DFT results

Calculations on the reaction Ru(C2H5)Cp(CO)2* → Ru(C2H5)(CO)2* + (Cp)* on Ru(0001) precovered with 7.5 H per nm² (1.59 nm² cell) with optB88-vdW//rev-vdW-DF2 (remark: the same calculation in rev-vdW-DF2 missed its lab check on clean surfaces' barriers; DFT didn't follow the whole path; the clean surface's value is doubtful; it binds differently on the clean surface) yield a difference in gas-referenced transition-state energy between the covered and clean surfaces (covered − clean) of 0.22 eV.
Calculations on the bond-breaking step BH3* → BH2* + H* on fluorine-precovered molybdenum (110), 10.7 F nm⁻² (1.12 nm² cell) with optB88-vdW//rev-vdW-DF2 (remark: the same calculation in rev-vdW-DF2 missed its lab check on clean surfaces' barriers; the layer has a lower arrangement that the search missed; the layer rearranges into a higher form than its reference, and a lower one may exist) yield a difference in gas-referenced transition-state energy between the covered and clean surfaces (covered − clean) of 0.23 eV.
With rev-vdW-DF2, we obtain for (CH3)3CN* → CH3C(CH2)(CH3)N* + H* on N-precovered, Si-terminated tetragonal MoSi2(112) (7.3 N/nm²) (1.24 nm² cell) (remark: this method missed its lab check on clean surfaces' barriers; the layer has a lower arrangement that the search missed; the surface itself rearranges; may include a further rebuilding of the surface) a difference in gas-referenced transition-state energy between the covered and clean surfaces (covered − clean) of 0.13 eV.
Calculations on O2* → 2 O* on Cp-precovered Rh(111) (1.3 Cp/nm²) (1.57 nm² cell) with optB88-vdW//rev-vdW-DF2 (remark: the same calculation in rev-vdW-DF2 missed its lab check on clean surfaces' barriers; the clean surface's value is doubtful; the clean surface's cell may differ in width) yield a difference in gas-referenced transition-state energy between the covered and clean surfaces (covered − clean) of -0.18 eV.